| Compound | Symmetry | Theory | Mean Bader effective charge Q_B of Cu [e] | Mean Bader effective charge Q_B of As [e] | Mean Bader effective charge Q_B of S [e] |
|---|---|---|---|---|---|
| AsCu3S4 | Pmn2_1, #31 | r²SCAN | 0.57 | 1.01 | -0.68 |